Calculated properties

1. ZrCuKS$_{3}$ [Cmcm]: r2SCAN meta-GGA volume per atom 21.6 Å^3/atom
2. SnS$_{2}$ [Fd-3m]: r2SCAN+rVV10 calculated band-gap energy 1.46 eV [experiment: SnS2 (P-3m1): band gap = 2.2 eV (n-type)]
3. SnCdAg$_{2}$Te$_{4}$ [I-42m]: r2SCAN meta-GGA EPC constant λ at a p-type doping level of 0.05 holes/atom (r2SCAN) 0.166, ω$_{log}$ (r2SCAN, 0.05 holes/atom) 5.2 meV, r2SCAN-based critical temperature for superconductivity in anisotropic theory under p-type doping of 0.05 holes per atom 0.0 K, superconducting critical temperature T$_{c}$ at a hole concentration of 0.05 per atom in r2SCAN 0.0 K
4. ThB$_{2}$O$_{5}$ [C2/c]: r2SCAN meta-GGA calculated band-gap energy 5.50 eV
5. HfSi$_{2}$O$_{6}$ [C2/c]: r2SCAN meta-GGA κ$_{L}$ along the highest-κ direction at 300 K (r2SCAN, BTE) 13.63 W m⁻¹ K⁻¹
6. ZrSiSe [P4/nmm]: r2SCAN+rVV10 rigidity modulus 73 GPa, E 179 GPa
7. BiSrBS$_{4}$ [C2/m]: r2SCAN+rVV10 magnetic moment 0.00 μB per atom
8. Bi$_{2}$Se$_{2}$S [R-3m]: r2SCAN+rVV10 κ$_{L}$ along the highest-κ direction at 300 K (r2SCAN, BTE) 3.06 W m⁻¹ K⁻¹
9. La$_{2}$BC(5 1 -2) surface [C2/m]: r2SCAN meta-GGA work function Φ 2.40 eV
10. Zr$_{2}$SiAs$_{3}$ [P-4m2]: r2SCAN meta-GGA B$_{0}$ 120 GPa
11. Zn$_{3}$Au$_{3}$Ag$_{2}$(1 0 2) surface [P4mm]: r2SCAN meta-GGA surface energy γ 1.03 J m-2
12. SmTh3N4 [Pm-3m]: r2SCAN meta-GGA rigidity modulus 94 GPa, E 241 GPa